First-principles data

A recoiling Al atom in AlN [P63mc] (wurtzite structure, bonded to 4 N, 192-atom cell at 0 K, kicked along [-0.73 1 -0.27 -0.28], 43° from pointing at a bonded neighbour, on a line that passes 1.0 Å from the N atom 3.5 Å ahead) was studied in r2SCAN molecular dynamics, where its maximum kinetic energy of any atom other than the PKA at a recoil energy of 88.7 eV equals 25.9 eV.